Calculated properties

formula, symmetry, theory, remark, net magnetization [Bohr magnetons per atom]
Ag2 S1 Se3 Si1 Zn1, "Cm, #8", r2SCAN, -, 0.00
Cd16 Mg7 Se32 W1 Zn8, "P1, #1", r2SCAN+rVV10, -, 0.00
S2 Te3 Y4, "C2/m, #12", r2SCAN, -, 0.00
Au1 In1 Se2, "I-42m, #121", r2SCAN+rVV10, -, 0.00
B6 Co21 Cr2, "Fm-3m, #225", r2SCAN, -, 0.82
ZnCrP2O7, P-1, HSE06, the magnetic order is undecided, 0.36
NaOCN, R3m, r2SCAN, -, 0.00
thulium oxysulfide (Tm2O2S), "P-3m1, #164", r2SCAN, 4f moments left out, 0.00
Cu1 Pd72 Si23, "P1, #1", r2SCAN, -, 0.00
Ca2 Cu1 Pt1, "P2_1/m, #11", r2SCAN, -, 0.00
Co1 O32 Ti7 V16, "I-42m, #121", r2SCAN+U, the magnetic order is undecided, 0.05
alpha-magnesium orthosilicate, -, r2SCAN0, -, 0.00